Crystal & Symmetry & Case & Method & Remark & Result \\
\hline
reaction HF + SiH(GeH$_3$)$_2$(SiH$_3$) → SiHF(GeH$_3$)$_2$ + SiH$_4$ in aqueous solution & - & 1 M undissociated species in pure water, implicit solvent only & r2SCAN-D4/SMD//B3LYP-D4 & checked against only a few measurements; the continuum hydrates HF too weakly & Gibbs energy of reaction at 25 °C -89.3 kJ/mol \\
Al(dmap)(CH3) adsorbed on Al-terminated θ-CuAl2(001) precovered with 10.9 O per nm² & - & 1.83 nm² cell, dmap: 1-dimethylamino-2-propoxide & optB88-vdW//rev-vdW-DF2 & the same calculation in rev-vdW-DF2 missed its lab check on clean surfaces; the surface itself rearranges; the layer rearranges into a lower form than its reference & formation energy (against Al(s), CH4(g), H2O(g), NH3(g) and H2(g)) 0.74 eV \\
reaction MoCl* → Mo* + Cl* on Mo(321) precovered with 7.2 Cl per nm² & - & A = 1.11 nm² & rev-vdW-DF2 & this method missed its lab check on clean surfaces' barriers; the layer rearranges into a higher form than its reference, and a lower one may exist; an adsorbed state may be short-lived; the barrier may be far too high, as the path may not begin at the reactant's lowest pose; the saddle has no imaginary mode on a rigid slab & activation barrier from the adsorbed reactant 0.96 eV \\
clean NiSi(010) slab (Miller indices referred to the Pnma cell with b shortest) & - & surface Ni atom (bonded to 5 Si, and to C and Al of the adsorbate; 0.2 Å above the adsorbate-free surface's top heavy atom) beside intact adsorbed AlMe3, surface coverage 0.89 nm⁻² & r2SCAN ΔSCF on r2SCAN+rVV10 geometries & its lab check passed, but had no case like this; the thin slab distorts; the surface is metastable, as it has a lower form; at best metastable, as a reacted form is lower & core-level Ni 2p3/2 binding-energy shift (relative to the substrate's own line) -0.74 eV; initial-state part of the Ni 2p3/2 shift (relative to the substrate's own line) -0.43 eV; final-state (screening) part of the Ni 2p3/2 shift (relative to the substrate's own line) -0.31 eV \\
α-cristobalite SiO$_2$(101) surface with 4.9 single silanol groups per nm² & - & V atom (in Cl2OV; bonded to O and 2 Cl, and to O of the surface) of the adsorbed product of the step O-H* + VOCl3 → O-VOCl2* + HCl, surface coverage 0.61 nm⁻² & PBEsol ΔSCF on r2SCAN+rVV10 geometries & not checked against measurements; the product may have lower forms; less sure, as electrons probably drifted into a level that the hole pulls down; less sure for a transition metal in a compound & core-level V 2p3/2 binding-energy shift (relative to V bonded to O and 3 Cl in gaseous VOCl3) -0.72 eV \\
Ga vacancy with added H near the interface of amorphous SiO2 on amorphous InGaZnO4 (model 2) & - & 2.4 Å into the a-InGaZnO$_4$ from interface 1 & HSE06 & one site in one model; its depth differs with its charge; this method missed its lab check & isotropic O-17 hyperfine coupling of the atom with the most spin (charge state -1) -30.2 MHz \\
NiSi2 & Fm-3m & free-standing 1.24 nm thick (111) film, 12 atomic layers, both faces Si-terminated and cut 0.78 Å above the next Ni layer, with 8 F atoms/nm² adsorbed in an ordered layer on the top face, 300 K, current along [1-21] & RPBE on rescaled r2SCAN geometries & not checked against measurements & ballistic conductance per width (Fermi level shifted by -0.2 eV) 8.03 G₀/nm; ballistic conductance per width (Fermi level shifted by -0.1 eV) 7.49 G₀/nm; ballistic conductance per width (Fermi level shifted by +0.1 eV) 8.39 G₀/nm; ballistic conductance per width (Fermi level shifted by +0.2 eV) 8.67 G₀/nm \\
atomic C adsorbed on Ru(10-15) precovered with 8.9 CO per nm² & - & 1.35 nm² cell & rev-vdW-DF2 & this method missed its lab check on clean surfaces; the search may have missed a lower arrangement of the layer & formation energy (against CH4(g) and H2(g)) 1.06 eV; change in adsorption energy from the clean surface (positive if weaker) 0.03 eV \\
gaseous MnI(CO)4 & - & name: tetracarbonyliodomanganese & ωB97M-V without VV10//ωB97X-D3(BJ) & not checked against measurements & mean static electronic polarizability 18.6 Å³ \\
LaCl3(10-10) & - & reaction LaH2* + Cl* + H2(g) → LaH3* + HCl(g) at a top La atom (originally bonded to 8 Cl), 1.96 nm² cell & r2SCAN+rVV10 & not checked against measurements & reaction energy of the ligand's uptake 2.26 eV \\
tetragonal HfO$_2$ & - & As$_{O}$, under the most favourable growth conditions for the dopant, Δμ_As = -0.22 eV and Δμ_O = -4.59 eV relative to the elemental phases & r2SCAN with HSE06 band edges & an unsure finite-size correction; not checked against measurements & formation energy with Fermi level at valence band top (charge +7) -17.99 eV \\
gas-phase reaction Hf(CH3)2Cp2 + SiH(OSiH3)3 → HfH(CH3)2Cp + Si(OSiH3)3(cyclo[CHCHCHCHCH]) & - & second reactant: a molecular model of a hydride; surface modeled: silica & transition-state theory with Eckart tunneling on PBE0-D3(BJ)//ωB97X-D3(BJ) & not checked against measurements; another of the model's groups binds in the highest saddle, which may lie too low & log10 of the rate constant in cm³ molecule⁻¹ s⁻¹ (100 °C, high-pressure limit) -39.4; log10 of the rate constant in cm³ molecule⁻¹ s⁻¹ (200 °C, high-pressure limit) -34.7; log10 of the rate constant in cm³ molecule⁻¹ s⁻¹ (300 °C, high-pressure limit) -31.5; log10 of the rate constant in cm³ molecule⁻¹ s⁻¹ (400 °C, high-pressure limit) -29.3 \\
cyclo[C(CH2)CHCHCHCH] adsorbed on Si-terminated HfSi(210) (axes b < c < a) & - & - & detailed balance with unit sticking on optB88-vdW//rev-vdW-DF2 & the same calculation in rev-vdW-DF2 missed its lab check on binding energies & log10 of the desorption rate constant in s⁻¹ (200 °C) -6.8; log10 of the desorption rate constant in s⁻¹ (300 °C) -2.4; log10 of the desorption rate constant in s⁻¹ (400 °C) 0.7 \\
perovskite LaLuO3 & - & stress-free, space group Pnma, pseudocubic axes a ≤ b ≤ c & PBEsol & the same calculation in PBEsol on the r2SCAN+rVV10 structure missed its lab check & optical permittivity along a 4.71; optical permittivity along b 4.71; optical permittivity along c 4.50 \\
SiH$_3$SiHSiH$_3$ adsorbed on the Si-terminated (112) surface of tetragonal MoSi$_2$ precovered with Si at 16.9 nm⁻² & - & A = 1.24 nm² & rev-vdW-DF2 & this method missed its lab check on clean surfaces; the surface itself rearranges; the layer rearranges into a lower form than its reference; the layer has a lower arrangement that the search missed & formation energy (against SiH4(g) and H2(g)) -1.16 eV; change in adsorption energy from the clean surface (positive if weaker) -0.07 eV \\
zinc-blende GeSi & - & Bi$_{Ge}$, ordered model, q = +1, without phonon-carrier scattering & HSE06 (partly with r2SCAN force constants) + T-matrix and Boltzmann transport & the same calculation in r2SCAN missed its lab check on dopants that give free carriers; the real, disordered material conducts heat much less well & lattice thermal conductivity at 300 K (1e17 defects/cm³) 131 W/(m K); lattice thermal conductivity at 300 K (1e18 defects/cm³) 120 W/(m K); lattice thermal conductivity at 300 K (1e19 defects/cm³) 89.6 W/(m K); lattice thermal conductivity at 300 K (1e20 defects/cm³) 44.7 W/(m K); lattice thermal conductivity at 300 K (1e21 defects/cm³) 15.3 W/(m K) \\
P63mc 4H-SiC with 1.56% substitution of Si by Sb (7.6×10²⁰ cm⁻³) & - & periodic supercell, dopant charge state q = 0, h site next to 4 C, undoped r2SCAN cell parameters, site point group 3m, SOC not included & HSE06 on r2SCAN geometries & not checked against measurements; another form is close in energy, and other methods may prefer it & number of free electrons per dopant 1 \\
Si–C bond cleavage by aqueous F⁻ in the low-k organosilicate cluster model Si(CH$_3$)$_2$(OH)-CH$_3$ & - & explicit solvation by 3 extra waters, 1 molar etchant, direct channel, not via an adduct & LC-ωPBE-D3(BJ)/SMD//B3LYP-D4 & this method missed its lab check & Gibbs energy of the reactant complex relative to the separated reactants (25 °C) 29.7 kJ/mol; Gibbs energy of the transition state relative to the separated reactants (Si-F forms, Si-C breaks and H transfer, 25 °C) 186.8 kJ/mol; Gibbs energy of the product complex relative to the separated reactants (25 °C) -50.1 kJ/mol \\
glassy TiO$_2$ & - & one H2O molecule, diffusion bottleneck of a single cell, in an Ti5O5 ring, centered 1.4 Å from the closest atom of the guest-free glass, closest contact d(H–O) = 1.41 Å & r2SCAN+rVV10 & not checked against measurements; a learned potential made the glass; bonds of the glass change; for the intact gas, which may also react with the glass & barrier to permeation (highest point of the easiest path through the glass, relative to the free gas) 0.79 eV; barrier to diffusion (highest point of the easiest path through the glass, relative to the lowest site) 1.58 eV; zero-point correction to the barrier to permeation 0.09 eV \\
beta-Si$_3$N$_4$ & - & Ge$_{Si}$, charge -2, atom: Ge with 3 N at 1.94 to 2.01 Å, part of the defect & r2SCAN & - & Bader charge of Ge (ground state) 1.11 e \\
gaseous SnCl3(SH) & - & - & PBE0-D3(BJ) & - & Sn-Cl distance (centre to ligand) 2.303 Å; Sn-S distance (centre to ligand) 2.366 Å; intrinsic atomic orbital charge on the central Sn 1.21 e; Bader charge on the central Sn 1.95 e \\
the aqueous cleavage of the In-P bond of In(OH)2(H2O)-PH2 (a cluster model of InP) by water & - & 4 further explicit waters, in pure water, hydrolysis & r2SCAN-D4/SMD//B3LYP-D4 & this method missed its lab check; rough, as its top isn't a saddle; the metal has fewer neighbors than in many solids, so may react far more easily than its film; the metal may hold too few waters; ωB97M-V's barriers on metals are below measured ones & Gibbs energy barrier at 25 °C (largest rise from the reactants or any minimum reached first) 119.1 kJ/mol; log10 of the Eyring rate per bond in s⁻¹ (25 °C, in pure water) -8.1 \\
silicon-rich hydrogenated amorphous silicon nitride (SiN:H) with 13% H (modelled as Si52N56H16) & - & reaction Si-Si + H2O → Si-OH + H-Si of one molecule with one Si-Si bond, at one 2.37 Å bond picked for a low product, with the attacked Si bonded to 3 N and 1 Si, and the leaving Si to 3 N and 1 Si at angles of 98°, 98° and 117° to the bond, with the molecule beside it, before it reacts & r2SCAN+rVV10 & the glass is a bond-switching model & Bader charge of the attacked Si 2.43 e; Bader charge of the leaving Si 2.17 e; Bader charge of the molecule's O -1.30 e; Bader charge of the transferred H 0.61 e \\
amorphous HfOF2 & - & ligand transfer F* + AlCl(CH3)2 → CH3* + AlFCl(CH3), which hands CH3 to a top Hf atom (originally bonded to 6 F), 1.39 nm² cell & transition-state theory on HSE06-D3(BJ)//r2SCAN+rVV10 & r2SCAN+rVV10 missed its lab check on barriers; a higher saddle may lie on the way; a lower path may exist; one site of one small amorphous model; the barrier may be largely the molecule's release from another site; the products lie above the transition state & log10 of the rate constant of crossing the barrier in s⁻¹ (from the adsorbed state, 150 °C) -4.1; log10 of the rate constant of crossing the barrier in s⁻¹ (from the adsorbed state, 250 °C) -1.0; log10 of the rate constant of crossing the barrier in s⁻¹ (from the adsorbed state, 350 °C) 1.0 \\
TiN(111) surface with a full O monolayer at bulk-continuation N sites, one in three O present as O-H & - & reaction O-H* + SiMe3(NMe2) → O-SiMe3* + HNMe2 (SiMe3(NMe2) = (dimethylamino)trimethylsilane), supercell area of 0.93 nm² & r2SCAN+rVV10 & - & length of the new Si-O bond in the product 1.70 Å \\
10-cation-layer free-standing (11$\bar{2}$0) slab of hexagonal wurtzite ZnO (P63mc) & - & adsorbate: O as peroxide, atoms added per face per cell: 1, cell area: 29 Å² & r2SCAN+rVV10 & not checked against measurements & change from the bulk in the spacing between cation layers 1 and 2 (counted from the surface, mean of both faces) -2.1 %; change from the bulk in the spacing between cation layers 2 and 3 (counted from the surface, mean of both faces) 1.4 %; change from the bulk in the spacing between cation layers 3 and 4 (counted from the surface, mean of both faces) -1.1 %; change from the bulk in the spacing between cation layers 4 and 5 (counted from the surface, mean of both faces) 0.5 %; change from the bulk in the spacing between cation layers 5 and 6 (counted from the surface, mean of both faces) -0.7 % \\
Rh(110) with subsurface interstitial H & - & 1.6 H/nm², most stable site at a depth of 2.15–4.3 Å & RPBE on rescaled rev-vdW-DF2 geometries & the same calculation in rev-vdW-DF2 missed its lab check on pure metals & absorption energy (H taken from gaseous ½ H2, negative if exothermic) 0.42 eV; energy relative to H on the surface 0.69 eV \\
H–Si(100)(2×1) with one Si–H bond per dimer atom & - & surface Si atom (bonded to H and 2 Si, and to Ge of the adsorbate; level with the adsorbate-free surface's top heavy atom) beside reacted GeCl4 (split into Cl3Ge (on Si) and Cl (on Si)), surface coverage 0.85 nm⁻² & r2SCAN+rVV10 & other products may be lower & bond length Si-H 1.50 Å; shortest bond length Si-Si 2.34 Å; longest bond length Si-Si 2.37 Å; bond length Si-Ge (to the adsorbate) 2.41 Å \\
gas-phase reaction Ge(OEt)4 → Ge(OH)(OEt)3 + C2H4 & - & - & ωB97M-V//PBE0-D3(BJ) & not checked against measurements & activation enthalpy at 298 K (one step) 255.5 kJ/mol; Gibbs energy of activation at 298 K and 1 bar (one step) 252 kJ/mol; Gibbs energy of activation at 500 K and 1 bar (one step) 249 kJ/mol; Gibbs energy of activation at 700 K and 1 bar (one step) 246 kJ/mol \\
gaseous Mo(NtBu)(NMe2)2 & - & name: (tert-butylimido)bis(dimethylamido)molybdenum & ωB97X-D3(BJ) & a ground state's spin is unsure & shortest Mo-N distance (center to ligand) 1.691 Å; longest Mo-N distance (center to ligand) 1.936 Å; smallest N-Mo-N angle 112 degrees; largest N-Mo-N angle 136 degrees \\
ZrTe3 & P21/m & r2SCAN structure, axes b < a < c & PBEsol + Boltzmann transport with a constant mean free path & the same calculation in r2SCAN missed its lab check; without dispersion, so weakly bound layers or chains may lie too far apart; so anisotropic that a polycrystal's value can lie far from the mean; numerically unsure, as it hardly conducts in one direction & apparent carrier density from the size of the mean Hall coefficient at 295 K 0.491 ×10²² cm⁻³ \\
InGaZnO$_4$ in a low-density amorphous state at 5.53 g/cm³ & - & O atom (of a hydroxyl; neighbours Zn at 1.94 Å (which has 4 O), Ga at 2.02 Å (5 O); H at 0.964 Å; 0.96 Å from the defect) at interstitial H (charge -1; as a hydroxyl; nearest metals Zn at 2.4 Å, Zn at 2.4 Å, Ga at 2.5 Å, In at 2.9 Å and Ga at 2.9 Å) & r2SCAN ΔSCF & a learned potential made the glass; metals trap two of the electrons, and in HSE06 such forms are almost never as stable as charge +1; includes a lasting rearrangement of the glass; without the cell's charged background, about 0.2 eV higher per unit of positive charge & core-level O 1s binding-energy shift (relative to its element's mean in the defect-free film) 1.21 eV \\